crystal  space group  method  result
ScTiN$_2$  No. 166  r²SCAN  shear modulus 192.9 GPa; Young's modulus of elasticity 462 GPa
TlRuO$_4$  No. 13  HSE  calculated smallest direct band-gap energy E$_g$,dir 1.86 eV; ρ 8.32 g cm⁻³